DFT results

Task: estimate the r²SCAN+rVV10 on rescaled PBEsol geometries result for the open step along [11-2] on the N-ended (111) surface of TiN (space group #225) (unreconstructed, one layer high, from the vicinal (243) surface with terraces 8.9 Å wide, lowest-energy edge termination in PBEsol at midway chemical potentials, whose least coordinated atom is N with 3 neighbours, with 1 fewer N atom per period than the crystal and its terraces would have) (remark: such dipoles came out smaller than the few measured ones).
Answer: step dipole moment per period (positive if it lowers the work function) 2.670 D